Computed values

nitrogen diffusing along a symmetric Σ3 (111)[1-10] tilt grain boundary in BCC molybdenum | r²SCAN (remark: this method missed its lab check) | activation energy Q for diffusion parallel to [1-10], incl. any defect formation 1.89 eV | activation energy Q for diffusion parallel to [11-2], incl. any defect formation 1.93 eV | minimum activation energy over directions, referenced to bulk diffusion 1.10 eV | minimum Qgb plus segregation energy, relative to lattice diffusion -1.35 eV
chlorine impurity diffusion along the Σ7 [-111](321) STGB of FCC iridium | PBEsol (remark: the same calculation in r2SCAN missed its lab check) | activation energy Q for diffusion parallel to [-111], incl. any defect formation 2.47 eV | activation energy Q for diffusion parallel to [1-45], incl. any defect formation 2.68 eV | minimum activation energy over directions, referenced to bulk diffusion -1.00 eV | minimum Qgb plus segregation energy, relative to lattice diffusion -3.20 eV
diffusion of zinc atoms along the Σ9 coincidence-site-lattice symmetric tilt boundary (221)[1-10] in fcc rhodium | PBEsol (remark: the same calculation in r2SCAN missed its lab check) | activation energy Q for diffusion parallel to [1-10], incl. any defect formation 2.06 eV | activation energy Q for diffusion parallel to [11-4], incl. any defect formation 2.36 eV | minimum activation energy over directions, referenced to bulk diffusion -1.76 eV | minimum Qgb plus segregation energy, relative to lattice diffusion -1.88 eV
Ge self-diffusion in bulk diamond-cubic Ge, charge 0 | DD-PBE0 (remark: not checked against measurements) | activation energy for diffusion (including any defect formation energy) 2.86 eV
beryllium interfacial diffusion at the coincidence-lattice interface of Rh(111) against O-terminated SiO2 α-quartz (0001), 13:4 lattice match, 13.9° rotation, strains of -1.5% and -1.5% in SiO2 | r²SCAN (remark: this method missed its lab check; an idealized interface) | activation energy Q for diffusion parallel to [-101], incl. any defect formation 1.48 eV | activation energy Q for diffusion parallel to [1-21], incl. any defect formation 1.48 eV | minimum activation energy over directions, referenced to bulk diffusion -1.53 eV | minimum Qgb plus segregation energy, relative to lattice diffusion -4.83 eV
Mn diffusion along the [1-210] symmetric tilt boundary with a (10-11) boundary plane in hcp Ru | PBEsol (remark: the same calculation in r2SCAN missed its lab check) | activation energy Q for diffusion parallel to [1-210], incl. any defect formation 4.36 eV | activation energy Q for diffusion parallel to [10-1-2], incl. any defect formation 5.00 eV | minimum activation energy over directions, referenced to bulk diffusion -0.91 eV | minimum Qgb plus segregation energy, relative to lattice diffusion -1.23 eV
Ga diffusion along the Σ11 (113)[1-10] symmetric tilt grain boundary in fcc Cu | r²SCAN (remark: this method missed its lab check) | activation energy Q for diffusion parallel to [1-10], incl. any defect formation 1.27 eV | activation energy Q for diffusion parallel to [33-2], incl. any defect formation 1.75 eV | minimum activation energy over directions, referenced to bulk diffusion -0.60 eV | minimum Qgb plus segregation energy, relative to lattice diffusion -0.71 eV
diffusion of nickel atoms along the Σ9 coincidence-site-lattice symmetric tilt boundary (221)[1-10] in fcc aluminum | RPBE (remark: the same calculation in r2SCAN missed its lab check) | activation energy Q for diffusion parallel to [1-10], incl. any defect formation 0.60 eV | activation energy Q for diffusion parallel to [11-4], incl. any defect formation 1.14 eV | minimum activation energy over directions, referenced to bulk diffusion -0.85 eV | minimum Qgb plus segregation energy, relative to lattice diffusion -1.52 eV